Computed values

When Ga2NAs (P-4m2) is calculated with r2SCAN, the lattice parameter a is 3.632 Å, the c-axis length is 9.887 Å, the calculated density is 5.816 g/cc, the ⟨dNN⟩ is 2.165 Å, the shortest center-to-vertex distance in the Ga coordination polyhedron is 2.030 Å and the distance from gallium to the furthest atom in its first coordination sphere is 2.364 Å.

When ZrMo2O8 (zirconium(IV) molybdate) (C2/m) is calculated with r²SCAN+D3(BJ), the lattice parameter a is 9.808 Å, the cell length b is 6.001 Å, the calculated density is 4.236 g/cc, the ⟨dNN⟩ is 1.786 Å and the ∠(a, c) of the conventional cell is 94.13 degrees. In experiments on ZrMo2O8 (phase not stated), the density is 3.9 g/cm³.

When GaAlTe2 (P-6m2) is calculated with HSE06+D3, the lattice parameter a is 4.074 Å, the c-axis length is 17.41 Å, the calculated density is 4.669 g/cc and the ⟨dNN⟩ is 2.584 Å.

We ran r2SCAN on Sc3InN4 (Pm-3m) (at 7.5 GPa) and found that its lattice parameter a is 4.502 Å, its calculated density is 5.564 g/cc, its ⟨dNN⟩ is 2.251 Å, its shortest center-to-vertex distance in the Sc coordination polyhedron is 2.251 Å, its distance from scandium to the furthest atom in its first coordination sphere is 2.251 Å and its relative change in volume ΔV/V0 is -3.371 %.

When CuIrS2 (P21/m) is calculated with r2SCAN, the lattice parameter a is 6.199 Å, the cell length b is 3.582 Å, the c-axis length is 6.908 Å, the calculated density is 7.256 g/cc, the ⟨dNN⟩ is 2.199 Å and the ∠(a, c) of the conventional cell is 107.3 degrees.

We ran r2SCAN on Pd2PtSn (P4/mmm) and found that its lattice parameter a is 3.991 Å, its c-axis length is 4.043 Å, its calculated density is 13.58 g/cc, its ⟨dNN⟩ is 2.822 Å, its shortest center-to-vertex distance in the Pd coordination polyhedron is 2.822 Å and its distance from palladium to the furthest atom in its first coordination sphere is 2.841 Å.

When TiCoPtAl (I-4m2) is calculated with r2SCAN, the lattice parameter a is 3.929 Å, the c-axis length is 7.028 Å, the calculated density is 10.07 g/cc and the ⟨dNN⟩ is 2.636 Å.

We ran r2SCAN on B2PAs (P-4m2) (at 8 GPa) and found that its lattice parameter a is 3.241 Å, its c-axis length is 4.590 Å, its calculated density is 4.391 g/cc, its ⟨dNN⟩ is 1.969 Å, its shortest center-to-vertex distance in the As coordination polyhedron is 2.021 Å and its distance from arsenic to the furthest atom in its first coordination sphere is 2.021 Å.

When Ga2Al3As5 (Cm) is calculated with PBEsol, the lattice parameter a is 13.29 Å, the cell length b is 4.011 Å, the c-axis length is 9.818 Å, the calculated density is 4.338 g/cc, the ⟨dNN⟩ is 2.453 Å and the ∠(a, c) of the conventional cell is 119.5 degrees.

We ran r2SCAN on scheelite lutetium orthoniobate (I41/a) (-0.5% biaxial strain in the (001) plane) and found that its lattice parameter a is 5.109 Å, its c-axis length is 10.85 Å, its calculated density is 7.783 g/cc, its ⟨dNN⟩ is 1.941 Å, its shortest center-to-vertex distance in the Lu coordination polyhedron is 2.274 Å and its distance from lutetium to the furthest atom in its first coordination sphere is 2.340 Å.

When Sr2Rh3Sn (R-3m) is calculated with r2SCAN, the lattice parameter a is 5.792 Å, the c-axis length is 12.74 Å, the calculated density is 8.108 g/cc and the ⟨dNN⟩ is 2.842 Å.

We ran r2SCAN on NaAgF6 (R-3) (+1% uniaxial strain along [1-100]) and found that its lattice parameter a is 5.158 Å, its c-axis length is 14.59 Å, its calculated density is 3.652 g/cc, its ⟨dNN⟩ is 1.943 Å, its shortest center-to-vertex distance in the F coordination polyhedron is 1.891 Å and its distance from fluorine to the furthest atom in its first coordination sphere is 1.891 Å.

We ran HSE06 on AgGa3As2Se2 (P-4m2) (-1.2% biaxial strain in the (110) plane) and found that its lattice parameter a is 4.009 Å, its c-axis length is 11.85 Å, its calculated density is 5.448 g/cc, its ⟨dNN⟩ is 2.470 Å, its shortest center-to-vertex distance in the Se coordination polyhedron is 2.447 Å and its distance from selenium to the furthest atom in its first coordination sphere is 2.640 Å.

When Al3P2As (C222) is calculated with r2SCAN, the lattice parameter a is 5.539 Å, the cell length b is 16.61 Å, the c-axis length is 5.539 Å, the calculated density is 2.838 g/cc, the ⟨dNN⟩ is 2.387 Å and the shortest center-to-vertex distance in the P coordination polyhedron is 2.375 Å.

When BiNbO4 (bismuth orthoniobate) (C2/c) (+1% biaxial strain in the (001) plane) is calculated with HSE06, the lattice parameter a is 7.217 Å, the cell length b is 11.36 Å, the c-axis length is 5.120 Å, the calculated density is 7.657 g/cc, the ⟨dNN⟩ is 1.961 Å and the shortest center-to-vertex distance in the Bi coordination polyhedron is 2.387 Å. Experimentally, unstrained BiNbO4 (phase not stated) has a density of 7.297 g/cm³ (from XRD lattice parameters).

We ran r2SCAN on Hf2ZrTi3N6 (C2/m) (at 12 GPa) and found that its lattice parameter a is 5.337 Å, its cell length b is 9.245 Å, its c-axis length is 5.292 Å, its calculated density is 9.129 g/cc, its ⟨dNN⟩ is 2.141 Å and its shortest center-to-vertex distance in the N coordination polyhedron is 2.115 Å.